Computed values

r²SCAN+rVV10 gives BeCs₄H₆ [Cm, No. 8] a ΔE_f of -0.3 eV/atom.
r²SCAN gives Au₁₂CuPd₃ [P4/mmm, No. 123] a ΔE_f of -0.1 eV/atom.
r²SCAN+rVV10 gives RaK₂Br₆ [P1̄, No. 2] a ΔE_f of -1.7 eV/atom.
r²SCAN gives ordered LaSn₂.₅Ge₀.₅ [I4mm, No. 107] a ΔE_f of -0.5 eV/atom.
r²SCAN predicts that UCa₄K₂Si₄O₁₆ [P1̄, No. 2] has a ΔE_f of -3.2 eV/atom.
r²SCAN predicts that BaRh5As2 [Immm] has a ΔE_f of -0.5 eV/atom.
r²SCAN+rVV10 gives VAg₂BaSe₃S [P1, No. 1] a ΔE_f of -1.0 eV/atom.
r²SCAN predicts that GaZnIrRu [F4̄3m, No. 216] has a ΔE_f of -0.3 eV/atom.